First-principles data

At the PBEsol level, Mn diffusion within the Σ5 symmetric tilt grain boundary with (310) boundary plane and [001] tilt axis in fcc Ir (remark: the same calculation in r2SCAN missed its lab check) shows an E_seg relative to the most stable bulk Ir site (negative = bound) of 0.09 eV.